DFT results

the orthorhombic MgGaNOF6(101) surface [No. 46] was studied in r2SCAN, where its specific surface energy equals 0.6 J/m2.